PBEsol gives a neutral Pt vacancy (site 2 of 2) in TiPt3 (Cmmm) (under -0.5% of biaxial strain in the (110) plane, 32-atom cell) (remark: doubtful) a density of states within about 0.4 eV of the Fermi energy of 0.528 states/eV per atom. PBEsol predicts that hcp Y (P6$_{3}$/mmc) has a density of states within about 0.4 eV of the Fermi energy of 1.657 states/eV per atom. PW91 gives the point defect v$_{W}^{0}$ in WTaN$_{2}$ (P-6m2) (supercell size: 36 atoms) a density of states within about 0.4 eV of the Fermi energy of 0.189 states/eV per atom. LDA gives Ta2Si (Ibam) (under -1% of biaxial strain in the (100) plane) a density of states within about 0.4 eV of the Fermi energy of 0.586 states/eV per atom. r²SCAN gives TiWSiGe (Pmm2) a density of states within about 0.4 eV of the Fermi energy of 0.409 states/eV per atom. PBE predicts that the point defect Hf$_{Nb}$ (14-fold site) in Mo$_{4}$Nb$_{2}$Ti (Cm) (substituted fraction x = 1/8) has a density of states within about 0.4 eV of the Fermi energy of 0.844 states/eV per atom. r2SCAN+D3(BJ)-ATM gives the point defect Te$_{Se}^{0}$ (next to 1 Hf and 2 Pt) in a sheet of PtHfSe$_{2}$Te$_{2}$ (supercell size: 36 atoms) a density of states within about 0.4 eV of the Fermi energy of 0.204 states/eV per atom. PBE+D3(BJ) predicts that a neutral C-on-Si antisite (site 3 of 3) in Ge2Si3C3Sn2 (P3m1) (30-atom cell) has a density of states within about 0.4 eV of the Fermi energy of 0.076 states/eV per atom. PBEsol gives the point defect v$_{Al}^{0}$ in perovskite AlTi$_{3}$C (supercell size: 35 atoms) a density of states within about 0.4 eV of the Fermi energy of 0.722 states/eV per atom. LDA gives In$_{2}$Pd$_{4}$CaSr$_{3}$ (P1) a density of states within about 0.4 eV of the Fermi energy of 0.450 states/eV per atom and a ΔH$_{mix}$ relative to Sr$_{2}$Pd$_{2}$In (C2/c) and Ca$_{2}$Pd$_{2}$In (C2/c) of 6.410 meV atom⁻¹. optB88-vdW predicts that the point defect Se$_{W}^{0}$ in WNbS$_{2}$Se$_{2}$ (P-6m2) (supercell size: 24 atoms) has a density of states within about 0.4 eV of the Fermi energy of 0.517 states/eV per atom. PBEsol predicts that the point defect Ru$_{Co}$ (next to 9 Co and 3 Pd) in PdCo$_{5}$ (R32) (substituted fraction x = 1/20) has a density of states within about 0.4 eV of the Fermi energy of 1.036 states/eV per atom, a spin polarisation in the vicinity of the Fermi level of -45.15 %, a total magnetic moment per cell of 33.24 μB and a largest local spin magnetic moment μ$_{spin}$ of 1.766 μB.